- Hf1 O8 Si2 Zr1 (Pmm2): SevenNet-l3i5 (machine-learned potential) formation energy per atom -2.5 eV/atom
- LaNi3B2 (P6/mmm): MACE-MPA-0 (machine-learned potential) lowest q = 0 optical phonon frequency ν_opt (minus sign if imaginary) 113.1 1/cm
- In1 Os1 Ta1 Zn1 (P4mm), under an applied pressure of 8 GPa: WC near-Fermi-level density of states (DOS, window half-width ≈ 0.2 eV) 0.637 states/eV per atom, average Fermi velocity 4.418 10⁵ m/s
- C2 Ta1 Ti1 (P4/mmm): DFT (PBEsol) lowest q = 0 optical phonon frequency ν_opt (minus sign if imaginary) 241.0 1/cm